DFT results

[HSE06+D3] monoclinic C22H16N2 (P2_1/c), at 1 GPa: calculated smallest valence-to-conduction band gap at the same k-point = 2.869 eV
[BEEF-vdW] MnOsCo6Ga4 (I4/mmm) (remark: doubtful: it includes the strain energy of another functional's geometry): E_form = -0.08 eV atom⁻¹
[r2SCAN+rVV10] Pb2HgS2Cl2 (C2/m): bulk modulus K = 25 GPa
[DD-r2SCANH] monoclinic Zr2SOH2Br2 (Pm), sheared by +1.2% between the [100] and [010] axes: calculated smallest valence-to-conduction band gap at the same k-point = 3.947 eV, median of the energy distribution of optical transitions = 7.208 eV